DFT results

SevenNet-0 (machine-learned potential) run on Mo6B3C (space group Amm2), -1% biaxial strain in the (001) plane (remark: without LO-TO splitting) finished: highest Γ-point phonon frequency = 663 cm⁻¹
DFT-PBEsol run on CaMn2As2 (space group P-3m1) (remark: not the ground state; without LO-TO splitting) finished: highest Γ-point phonon frequency = 285 cm⁻¹
r2SCAN+D3(BJ) run on ClSbSe (space group C2/m), (100)-plane biaxial strain: +3% (remark: without LO-TO splitting) finished: highest Γ-point phonon frequency = 229 cm⁻¹
DFT-PBEsol run on K2CdSnS4 (space group I-42m), at 6 GPa (remark: without LO-TO splitting) finished: highest Γ-point phonon frequency = 369 cm⁻¹